Simulation summary

We ran HSE06 on r²SCAN geometries on an O atom (bonded to 1 In and 3 Ga at 1.92 to 2.27 Å) in amorphous In-Ga oxide (In:Ga = 1:5) (defect-free, quenched sample 7) (remark: such values missed their lab check; a learned potential made the glass) and found that its ¹⁷O quadrupolar coupling constant C_Q is -1.96 MHz.